DFT results

crystal & system & theory & remark & result \\
\hline
amorphous HfO2 film surface with an areal OH density of 6.7/nm² & reaction Si3H8 → SiH2(SiH3)* + SiH3*, cell footprint 1.19 nm² & HSE06-D3(BJ)//r²SCAN+rVV10 & r2SCAN+rVV10 missed its lab check on barriers; a higher saddle may lie on the way; a lower path may exist; one patch of a glass that a learned potential made; other bonds change too & ETS − EIS, with the adsorbed state as initial state (IS) 1.04 eV; transition-state energy relative to the separated reactants 0.00 eV \\
methylated amorphous SiO2 (a model of SiOCH), with 2.8 Si-CH3 and 1.4 OH per nm², carrying the product of O-H* + Ru(EtCp)(NC4H4) → O-Ru(EtCp)* + pyrrole & reaction Ru(EtCp)* + H2 → RuH(EtCp)* + H* (with that H on an atom that held the fragment), cell footprint 1.45 nm² & r²SCAN+rVV10 & not checked against measurements; one patch of a glass that a learned potential made; the reference surface relaxed to a lower form; the slab may have a lower form & ETS − EIS, with the adsorbed state as initial state (IS) 1.07 eV; transition-state energy relative to the separated reactants 0.48 eV; reaction energy from the separated reactants to the adsorbed products 0.40 eV \\